DFT results

## vapor-phase elimination of atomic Cl from WF3Cl to give WF3
CCSD(T)//ωB97X-D3(BJ) results
remark: not checked against measurements; a ground state's spin is unsure
dissociation energy at 0 K: 3.82 eV

## H_i defect in amorphous In-Ga-Zn oxide, cation ratio In:Ga:Zn = 1:2:1, N = 171 atoms, sample 5, E_F − E_CBM = 0, with respect to ½H2
HISS results
remark: a learned potential made the glass; not checked against measurements
min. E_f over sites (charge state +1): -0.38 eV
formation energy E_f at the most favorable site for charge -1, with the -1 state restricted to the hydride: -0.33 eV

## an isolated pair of neutral As and Rb atoms, lowest electronic state found, classical scattering by the repulsive part of the potential, by centre-of-mass energy
scalar-relativistic LDA results
remark: not checked against measurements
elastic momentum-transfer cross section Q_m at 100 eV: 4.46 Å²
elastic momentum-transfer cross section Q_m at 300 eV: 2.69 Å²
elastic momentum-transfer cross section Q_m at 1000 eV: 1.44 Å²
elastic momentum-transfer cross section Q_m at 3000 eV: 0.758 Å²

## the reaction Al(CH3)3* + MoO2I2* → Al(CH3)3I* + MoO2I* on Mo(110)
harmonic transition-state theory on RPBE//rev-vdW-DF2 results
remark: close to its periodic image, so may depend on the cell's size; only an estimate, as no saddle converged
log10 of the site-normalized forward rate constant in s⁻¹ at unit coverages, 200 °C: -1.1
log10 of the site-normalized forward rate constant in s⁻¹ at unit coverages, 300 °C: 1.5
log10 of the site-normalized forward rate constant in s⁻¹ at unit coverages, 400 °C: 3.3

## gaseous [AlMe2(OiPr)]2, name: isopropoxodimethylaluminium dimer
binary-encounter-Bethe (BEB) theory on Hartree-Fock orbitals with an ωB97M-V threshold results
remark: not checked against measurements
maximum total electron-impact ionization cross section: 35.0 Å²
position of the maximum in the electron ionisation cross-section: 76 eV

## In-Ga-Zn oxide (amorphous, 2:1:1 metal atomic ratio), Zn atom (bonded to 4 O; 3.96 Å from the defect) at an O vacancy holding one H (charge -1; as H on metal; the missing O was bonded to 4 In; nearest metals In at 1.9 Å, In at 2.4 Å, In at 2.7 Å, In at 2.9 Å and In at 3.5 Å)
r2SCAN results
remark: such values missed their lab check; a learned potential made the glass; it may ionize in a larger cell; metals trap two of the electrons, and in HSE06 such forms are almost never as stable as charge +1
⁶⁷Zn NQCC (C_Q): 17.6 MHz
EFG asymmetry parameter η: 0.70

## the reaction SiFI2* → SiFI* + I* on Ru/Si-terminated CsCl-type RuSi(110)
optB88-vdW//rev-vdW-DF2 results
remark: not checked against measurements
reaction energy with each species adsorbed separately: 0.10 eV

## Ge_Rh defect 4.0 Å below the Rh(110) surface
RPBE on rescaled rev-vdW-DF2 geometries results
remark: the same calculation in rev-vdW-DF2 missed its lab check on pure metals
energy to replace one rhodium atom with germanium using the elemental solids as reservoirs: -0.78 eV
energy of the impurity at this site relative to the same kind of site 5.2 Å deep (negative means more stable here): -0.03 eV

## solid C8H18Br4Si2 (SMILES CC(C)(C)[Si](Br)(Br)[Si](Br)(Br)C(C)(C)C), molecular crystal, space group P-1, 1 formula unit per primitive cell
PBE0-D4//rev-vdW-DF2 results
remark: the same calculation in rev-vdW-DF2 missed its lab check on differences between like compounds; melting and decomposition are ignored; a very soft mode may overstate the entropy and pressure
decadic logarithm of the saturation pressure p_sat in Pa at 25 °C: 0.2
decadic logarithm of the saturation pressure p_sat in Pa at 75 °C: 2.5
decadic logarithm of the saturation pressure p_sat in Pa at 125 °C: 4.1
decadic logarithm of the saturation pressure p_sat in Pa at 175 °C: 5.4
T_sub at a vapor pressure of 1 Torr: 340 K

## rutile-type TiO2 with 1 Hf substituted for Ti per 8 formula units, -2% biaxially strained (110) layer, C2/m symmetry, axes in the ideal rutile setting, a ≤ b
LDA results
remark: the same calculation in r2SCAN+rVV10 missed its lab check; for one orientation of the dopants; r2SCAN+rVV10 missed a lab check of how strain shifts anatase's soft mode; undoped rutile TiO2 comes out much too soft
a-axis soft-mode frequency: 20 cm-1
frequency of the soft mode polarized along b: 20 cm-1
ω_soft (E ∥ c): 210 cm-1
soft-mode dielectric strength normalised to the sum over all polar phonons (E ∥ a): 0.33
soft-mode dielectric strength normalised to the sum over all polar phonons (E ∥ b): 0.33
proportion of the ionic dielectric response along c arising from the soft phonon: 0.23

## polar orthorhombic (Pca21) ZrO2 with Ga on 12.5% of the cation sites and Ta on 12.5% of the cation sites, stress-free, one quasi-random Zr24Ga4Ta4O64 cell
r²SCAN+rVV10 results
mean Born effective charge on Ga atoms: 3.60 e
mean Born effective charge on Zr atoms: 5.37 e
mean Born effective charge on Ta atoms: 6.24 e
mean Born effective charge on O atoms: -2.63 e

## Ge in Fd-3m, #227, substitutional In on the Ge site at the (111) intrinsic stacking fault, 0 charge state, its own carrier present, heavy-doping regime
r²SCAN (VASP) results
relaxation volume far from the fault: 10.9 Å3

## polar orthorhombic ZrO2 with Ti substituting for 6.25% of the cations, single-domain (001) epitaxial film at +3% in-plane biaxial strain, single Zr30Ti2O64 SQS, 1 ∥ long axis, 3 ∥ polarization defined relative to the fluorite phase
r²SCAN+rVV10 results
remark: not checked against measurements
33 component of the piezoelectric stress tensor e: -2.59 C/m²
31 component of the piezoelectric stress tensor e: -4.11 C/m²
32 component of the piezoelectric stress tensor e: -2.64 C/m²
15 component of the piezoelectric stress tensor e: -0.77 C/m²
24 component of the piezoelectric stress tensor e: 0.51 C/m²

## aqueous cleavage of the Si-O bond of Si(OH)2-O in the ring Si(OH)2O(Si(OH)2O)2 (a cluster model of strained SiO2) by H3PO4, 3 additional explicit H₂O, etchant at 1 mol L⁻¹, associative reaction path
ωB97M-V/SMD//B3LYP-D4 results
remark: this method missed its lab check
E_elec(RC) rel. to isolated reactants: -73.1 kJ mol⁻¹
E_el(TS1) − E_el(separated reactants) for Si–O bond formation with H transfer: -17.8 kJ mol⁻¹
electronic energy of the intermediate adduct with respect to the isolated reactants: -39.8 kJ mol⁻¹
ΔE‡_elec (separated reactants → TS2, Si–O bond rupture, 3 × H transfer): -2.3 kJ mol⁻¹
electronic energy of the product complex relative to the isolated reactants: -59.7 kJ mol⁻¹

## tetragonal P42/nmc Hf0.5Zr0.5O2 with Ga substituting 6.25% of the cation sites and charge-compensating vacancies on 1.56% of the O sites, epitaxially strained to the (001) plane of the polar phase at -2% biaxial strain, in its own lowest-energy orientation, single Hf15Zr15Ga2O63 SQS
HSE06 on r²SCAN+rVV10 geometries results
remark: not checked against measurements; the tetragonal cell is distorted, and is tetragonal only on average
HOMO offset relative to the polar Pca2_1 film, with levels aligned at the anions: -0.16 eV
E_CBM − E_CBM(polar Pca21 film), aligned at the anions: 0.31 eV

## 4H-SiC, Rh_i, spin state with total moment 2 μB for defect charge +1 and 1 μB for defect charge 0, metastable form of the defect at charge +1
HISS results
remark: such values missed their lab check
PL band width W(0 K) for hole capture by the 0 state: 0.31 eV

## AlN:Sc (33.3 cat%), layered hexagonal structure with the layers fixed flat, wz (0001) in-plane lattice, ε_∥ = -3%, 1 SQS, Al32Sc16N48
PBEsol results
remark: not checked against measurements
cell length a: 3.170 Å
c-axis lattice parameter: 4.607 Å

## Ir in Fm-3m, #225, La_Ir
r2SCAN results
ΔV_rel, 216-site supercell: 13.3 Å3
minimum interatomic distance between the defect atom and Ir: 2.82 Å
Bader charge of the La defect atom: 1.28 e

## the reaction SiCl3N(C(CH3)(NCH(CH3)2))(CH(CH3)2)* → iPr-amd* + SiCl3* on Ni/Si-terminated NiSi(111), iPr-amd: N,N'-diisopropylacetamidinate
RPBE//rev-vdW-DF2 results
remark: not checked against measurements; a lower, chelated state may have been missed
reaction energy with each species adsorbed separately: -1.68 eV

## hydroxylated α-Al2O3(0001), with 15.3 bridging OH per nm², P atom (in Cl2P; bonded to 2 Cl, and to O of the surface) of reacted PCl3 (split into Cl2P (on O) and HCl (with H from the slab, with no bond to the surface)), coverage 0.73 per nm²
HSE06 ΔSCF on r²SCAN+rVV10 geometries results
remark: its lab check passed, but had no case like this; other products may be lower
P 2p3/2 binding energy (referenced to the vacuum level of the adsorbate-free surface, calibrated to one measured line): 137.34 eV

## Si(100)-(2×1), with one H on each dimer atom, reaction Si-H* + Si2H6 → Si-SiH3* + SiH4 (ligand exchange on a hydrogen-ended surface), 1.18 nm² cell
r²SCAN+rVV10 results
remark: its k-points omit Γ, so the gap may be too wide
E_LUMO of the reacted slab vs. vacuum (any gas-phase product removed): -3.57 eV

## low quartz (SiO2), Be_Si, overall spin moment 1 μB when the defect charge is +1, 0 μB when it is 0
HISS results
remark: the same atoms are lower as another defect; the spin is unsure; such values missed their lab check
full width at half maximum of the emission band at 0 K for electron capture at charge +1: 0.74 eV

## adsorbed MoO2Br2 on Si-terminated Mo3Si(110)
RPBE//rev-vdW-DF2 results
remark: the same calculation in rev-vdW-DF2 missed its lab check on binding energies
ΔG of adsorption at 200 °C and a pressure of 10 Pa, harmonic adsorbate model: 0.15 eV
ΔG of adsorption at 300 °C and a pressure of 10 Pa, harmonic adsorbate model: 0.45 eV
ΔG of adsorption at 400 °C and a pressure of 10 Pa, harmonic adsorbate model: 0.74 eV

## N dangling bond (backed by two Si) near the interface of Si2N2O on Si(001), 4.6 Å into the amorphous Si2N2O from interface 1, total charge 0, reaction: N• + H2 → N-H + H
r²SCAN + transition-state theory with a kT/h prefactor results
remark: one path at one site in one model; not checked against measurements
log10(k_rev/s⁻¹) with zero-point energy correction at 125 °C: 8.3
log10(k_rev/s⁻¹) with zero-point energy correction at 400 °C: 10.4